formula; functional; remark; result
I4/mmm Ca2ZnN2(001) on Pmn21 Ag3PSe4(110); r²SCAN+rVV10 with HSE06 band edges; -; "valence band step from Ag3PSe4 to Ca2ZnN2 0.69 eV; conduction band step from Ag3PSe4 to Ca2ZnN2 0.97 eV"
Fm-3m SrO(100)/Pca21 ZrO2(100) heterostructure; r²SCAN+rVV10 with HSE06 band edges; -; "valence band step from ZrO2 to SrO 0.85 eV; conduction band step from ZrO2 to SrO 0.13 eV"
P63/mmc YCuO2(10-10)/P-1 HfZrO4(001) [baddeleyite (001)] heterostructure; r²SCAN+rVV10 with HSE06 band edges; -; "valence band step from HfZrO4 to YCuO2 1.22 eV; conduction band step from HfZrO4 to YCuO2 -0.22 eV"
R-3m KErTe2(10-14)/P-4m2 HgCdTe2(001) [zincblende (100)] heterostructure; r²SCAN+rVV10 with HSE06 band edges; 4f levels left out; "valence band step from HgCdTe2 to KErTe2 0.07 eV; conduction band step from HgCdTe2 to KErTe2 1.29 eV"
Fm-3m Na2Te(111) on Fm-3m Mg2Ge(111); r²SCAN+rVV10 with HSE06 band edges; -; "valence band step from Mg2Ge to Na2Te -2.17 eV; conduction band step from Mg2Ge to Na2Te 0.13 eV"
Cmc21 BaMgF4(010)/Pmc21 ScAlN2(010) [wurtzite (10-10)] heterostructure; r²SCAN+rVV10 with HSE06 band edges; -; "valence band step from ScAlN2 to BaMgF4 -5.63 eV; conduction band step from ScAlN2 to BaMgF4 -0.38 eV"
R-3 MnTiO3(0001)/Fm-3m CsH(111) heterostructure; r²SCAN+rVV10 with HSE06 band edges; -; "valence band step from CsH to MnTiO3 -1.66 eV; conduction band step from CsH to MnTiO3 -1.52 eV"
I-42d CuAlSe2(101)/P63mc InN(11-20) heterostructure; r²SCAN+rVV10 with HSE06 band edges; -; "valence band step from InN to CuAlSe2 0.25 eV; conduction band step from InN to CuAlSe2 1.87 eV"